First-principles data

Task: estimate the PBEsol result for a neutral N vacancy (next to 3 Hf and 3 Nb) in Hf3ZrNb2N6 (P-6m2) (48-atom cell).
Answer: DOS within ~0.4 eV of E_F 0.348 states/eV per atom